Formula	Space group	Case	Method	Remark	E_form [eV]
Pb2SeTe	Pmmn, orthorhombic	neutral Pb self-interstitial, 32-site supercell, all Δμ = 0 relative to the elemental phases	r2SCAN+rVV10+SOC	doubtful: it includes the strain energy of another functional's geometry	1.55